| formula | symmetry | system | method | remark | result |
|---|---|---|---|---|---|
| MoMn₂B₄(013) | Immm, No. 71 | - | r2SCAN | - | electron work function 3.96 eV |
| Mn₄CoNi₃Ge₄ | Pm, No. 6 | - | r2SCAN | the magnetic order is undecided | magnetic moment per atom 0.00 Bohr magnetons per atom |
| SnVO₄ | I4₁md, No. 109 | - | r2SCAN+U | - | formation energy -2.18 eV per atom |
| Ga₃AlP₄ | I4̄2m, No. 121 | - | HSE06 | - | magnetic moment per atom 0.00 Bohr magnetons per atom |
| CuInSiS₄ | I4̄, No. 82 | - | r2SCAN | - | formation energy -0.70 eV per atom |
| Na₂AlH₅ | C2/c, No. 15 | non-spin-polarized | r2SCAN+rVV10 | - | calculated density 1.33 g/cm^3; cohesion energy 2.46 eV per atom |
| Li₂MgH₄ | Pbam, No. 55 | - | r2SCAN+rVV10 | - | magnetic moment per atom 0.00 Bohr magnetons per atom |
| Ba₆ZrO₈ | Fm3̄m, No. 225 | - | G0W0 from r2SCAN | - | smallest direct quasiparticle gap from G0W0 on top of r2SCAN 4.41 eV; E_g,dir − E_g (G0W0 on r2SCAN) 0.00 eV |
| PbMgO₃ | R3c, No. 161 | - | r2SCAN | - | bulk elastic modulus 135 GPa |
| RbTbO₂ | R3̄m, No. 166 | - | r2SCAN+rVV10 | - | calculated density 6.71 g/cm^3; energy relative to competing phases -128 meV per atom |
| CaCuO₂(112) | P4/mmm, No. 123 | - | r2SCAN | - | γ_surf 1.11 J m⁻² |
| K₂SrCdSb₂ | Pmc2₁, No. 26 | - | HSE06 | - | computed E_g^dir 0.86 eV; computed E_g^SOC 0.68 eV |
| Mg₂ZnAs₂ | P2₁/m, No. 11 | - | r2SCAN | - | V/N 20.4 Å³/atom |
| K₂Mg₃S₄ | P2/c, No. 13 | - | r2SCAN+rVV10 | - | magnetic moment per atom 0.00 Bohr magnetons per atom |
| SnGeSe₂(110) | Pmc2₁, No. 26 | - | r2SCAN+rVV10 | - | γ_surf 0.37 J m⁻² |
| CaMg₂P₂ | P3̄m1, No. 164 | - | derived from diffusion Monte Carlo on cohesion (with LDA's fixed nodes) and from the RPA on formation and cohesion (on r2SCAN's orbitals) | - | RPA underestimation of the cohesive energy 0.12 eV per atom |
| CuMg₂GaS₄ | I4̄2m, No. 121 | - | AFQMC on cohesion (with the RPA's size correction) | - | AFQMC cohesive energy 3.927 eV per atom; fraction of the cohesive energy due to electron correlation 35 % |
| Fe₂Co(213) | I4/mmm, No. 139 | - | r2SCAN | - | electron work function 4.14 eV |
| Fe₉O₁₀ | P1̄, No. 2 | start: HSE06 | spin-polarised G0W0 from HSE06 (with PBEsol+U's spin-orbit coupling added) | - | G0W0(HSE06) quasiparticle gap including SOC 1.61 eV; exchange splitting of the conduction band minimum from G0W0 on top of HSE06 including spin-orbit coupling 0.91 eV; onset of unoccupied d states measured from E_C (G0W0+SOC, HSE06 starting point) 0.00 eV |
| SrCd(CO₃)₂(101̄4) | R3̄, No. 148 | - | r2SCAN | - | valence band maximum below the vacuum level 6.31 eV |
| LiSi₂O₄(OH) | C2/m, No. 12 | - | r2SCAN | - | calculated density 2.33 g/cm^3; energy relative to competing phases 74 meV per atom; cohesion energy 5.57 eV per atom |
| Mg₇In₅(100) | P4/mmm, No. 123 | - | r2SCAN | - | γ_surf 0.68 J m⁻² |
| orthorhombic ZnSnN₂(100) | Pna2₁, No. 33 | - | r2SCAN+rVV10 | - | γ_surf 1.86 J m⁻² |
| BaRh3Sn2 | P6/mmm | - | r2SCAN | - | magnetic moment per atom 0.00 Bohr magnetons per atom |